Computed values

When Br loss from TiBr3* to give TiBr2* and Br* on Si-terminated C49-TiSi2(021) (a axis shortest, b axis longest) is calculated with harmonic transition-state theory on r²SCAN+rVV10//rev-vdW-DF2 (remark: the same calculation in rev-vdW-DF2 missed its lab check on barriers; the surface itself rearranges), the log10 of the forward rate constant in s⁻¹ (200 °C) is 6.8, the log10 of the forward rate constant in s⁻¹ (300 °C) is 7.9 and the log10 of the forward rate constant in s⁻¹ (400 °C) is 8.7.
We ran harmonic transition-state theory on RPBE//rev-vdW-DF2 on HI* + O* → OH* + I* on NbSi2 (10-12), Si-terminated surface (remark: the surface itself rearranges) and found that its log10 of the forward rate constant in s⁻¹ (200 °C, per site at unit coverages) is 11.9, its log10 of the forward rate constant in s⁻¹ (300 °C, per site at unit coverages) is 11.9, its log10 of the forward rate constant in s⁻¹ (400 °C, per site at unit coverages) is 12.0 and its log10 of the backward rate constant in s⁻¹ (300 °C, per site at unit coverages) is 3.4.
When CHNH2* → CHNH* + H* on Ru(10-15) is calculated with harmonic transition-state theory on RPBE//rev-vdW-DF2, the log10 of the forward rate constant in s⁻¹ (200 °C) is 4.0, the log10 of the forward rate constant in s⁻¹ (300 °C) is 5.6, the log10 of the forward rate constant in s⁻¹ (400 °C) is 6.7 and the log10 of the backward rate constant in s⁻¹ (300 °C, per site at unit coverages) is 0.6.
When CH3OH(ads) → CH3(ads) + OH(ads) on F-covered Mo(110), initial F coverage 10.7 atoms nm⁻² (1.12 nm² cell) is calculated with harmonic transition-state theory on rev-vdW-DF2 (remark: this method missed its lab check on clean surfaces' barriers; the layer rearranges into a lower form than its reference; the layer has a lower arrangement that the search missed; counts from the reactant's rearranged layer; the top may be too high, as its layer is in a higher form than the reactant's), the log10 of the forward rate constant in s⁻¹ (200 °C) is 2.5, the log10 of the forward rate constant in s⁻¹ (300 °C) is 4.6 and the log10 of the forward rate constant in s⁻¹ (400 °C) is 6.1.
We ran harmonic transition-state theory on r²SCAN+rVV10//rev-vdW-DF2 on the NH* + O* → OH* + N* step on the Al/Rh-terminated (110) facet of RhAl (remark: the same calculation in rev-vdW-DF2 missed its lab check on barriers) and found that its log10 of the forward rate constant in s⁻¹ (200 °C, per site at unit coverages) is -10.7, its log10 of the forward rate constant in s⁻¹ (300 °C, per site at unit coverages) is -6.6, its log10 of the forward rate constant in s⁻¹ (400 °C, per site at unit coverages) is -3.7 and its log10 of the backward rate constant in s⁻¹ (300 °C, per site at unit coverages) is 2.2.
When the reaction CF3CO* → CF3* + CO* on Rh(111) precovered with 4.0 N per nm² (1.01 nm² cell) is calculated with harmonic transition-state theory on r²SCAN+rVV10//rev-vdW-DF2 (remark: the same calculation in rev-vdW-DF2 missed its lab check on clean surfaces' barriers; the slab's lower magnetic state isn't used), the log10 of the forward rate constant in s⁻¹ (200 °C) is -2.4, the log10 of the forward rate constant in s⁻¹ (300 °C) is 0.4, the log10 of the forward rate constant in s⁻¹ (400 °C) is 2.4 and the log10 of the backward rate constant in s⁻¹ (300 °C, per site at unit coverages) is -8.9.
We ran harmonic transition-state theory on rev-vdW-DF2 on the reaction AlH2(Cp)* → AlH2* + (Cp)* on Al/Co-terminated CoAl(110) (remark: this method missed its lab check on barriers; the program warned about an electronic state) and found that its log10 of the forward rate constant in s⁻¹ (200 °C) is 6.6, its log10 of the forward rate constant in s⁻¹ (300 °C) is 7.8, its log10 of the forward rate constant in s⁻¹ (400 °C) is 8.7, its log10 of the backward rate constant in s⁻¹ (300 °C, per site at unit coverages) is 9.3 and its log10 of the reaction probability per collision from the gas (300 °C) is 0.0.
We ran harmonic transition-state theory on rev-vdW-DF2 on the Al-terminated γ-TiAl(110) surface reaction TiF4* + Al(CH3CH(CH2)CH3)2* → TiF3* + Al(CH3CH(CH2)CH3)2F* (remark: this method missed its lab check on barriers; no saddle was found on the path) and found that its log10 of the forward rate constant in s⁻¹ (200 °C, per site at unit coverages) is 8.2, its log10 of the forward rate constant in s⁻¹ (300 °C, per site at unit coverages) is 9.2, its log10 of the forward rate constant in s⁻¹ (400 °C, per site at unit coverages) is 9.9 and its log10 of the backward rate constant in s⁻¹ (300 °C, per site at unit coverages) is 12.9.